Calculated properties

| compound | system | method | remark | ⁶⁷Zn C_Q [MHz] | asymmetry parameter of the nuclear quadrupole interaction |
|---|---|---|---|---|---|
| amorphous InGaZnO4 (cooled at 3 K/ps) | Zn atom (bonded to 5 O at 1.95 to 2.18 Å), defect-free, quenched sample 8 | r2SCAN meta-GGA | such values missed their lab check; a learned potential made the glass | 19.0 | 0.84 |